Computed values

When BaSrHfNbO6 (space group F-43m) is calculated with OFR2, the density of states within about 0.2 eV of the Fermi level is 0.229 states/eV per atom.
When tetragonal Zn₃SnSeTe₃ (space group No. 123) is calculated with r²SCAN, the lowest optical phonon at the zone centre (negative if imaginary) is -113.7 cm⁻¹.